- Sc3Ni4Si4 (space group Immm): r2SCAN+rVV10 theoretical density 5.20 g/cm^3, signed distance to the hull of all other phases (positive above) -3 meV per atom, E_coh 5.56 eV per atom, Fermi-level density of states 0.42 per eV per atom
- Er2Mo2C3 (space group C2/m): r2SCAN theoretical density 9.24 g/cm^3, signed distance to the hull of all other phases (positive above) -59 meV per atom, Fermi-level density of states 0.22 per eV per atom
- MnAs2Se4 (space group C2/m): r2SCAN+rVV10 theoretical density 5.21 g/cm^3, signed distance to the hull of all other phases (positive above) 19 meV per atom, E_coh 3.26 eV per atom
- Na3Sn4S8 (space group C2/m): r2SCAN+rVV10 theoretical density 3.98 g/cm^3, signed distance to the hull of all other phases (positive above) 59 meV per atom, E_coh 3.57 eV per atom, Fermi-level density of states 0.17 per eV per atom
- MnTa3Se8 (space group Imm2): r2SCAN+rVV10 theoretical density 7.82 g/cm^3, signed distance to the hull of all other phases (positive above) 47 meV per atom, E_coh 5.01 eV per atom, Fermi-level density of states 0.36 per eV per atom
- TaRhGa (space group Pnma): r2SCAN theoretical density 12.67 g/cm^3, signed distance to the hull of all other phases (positive above) 121 meV per atom, E_coh 5.86 eV per atom, Fermi-level density of states 0.58 per eV per atom
- Li2Mg5Si4O14 (space group P-1), nonmagnetic calculation: r2SCAN+U theoretical density 2.91 g/cm^3
- Ti3Zn (space group Pm-3m): r2SCAN theoretical density 5.38 g/cm^3, signed distance to the hull of all other phases (positive above) 22 meV per atom, E_coh 3.99 eV per atom, Fermi-level density of states 0.91 per eV per atom
- Nb2MoB2 (space group P4/mbm): r2SCAN theoretical density 8.25 g/cm^3, signed distance to the hull of all other phases (positive above) -39 meV per atom, E_coh 6.89 eV per atom, Fermi-level density of states 0.26 per eV per atom
- LiNbO2 (space group P63/mmc): r2SCAN+rVV10 theoretical density 5.80 g/cm^3, signed distance to the hull of all other phases (positive above) -124 meV per atom, E_coh 6.18 eV per atom
- K2ZnSnTe4 (space group I-42m): r2SCAN theoretical density 4.75 g/cm^3, signed distance to the hull of all other phases (positive above) -3 meV per atom, E_coh 2.72 eV per atom
- Ba3GaN3 (space group P63/m): r2SCAN theoretical density 5.43 g/cm^3, signed distance to the hull of all other phases (positive above) -10 meV per atom, E_coh 4.03 eV per atom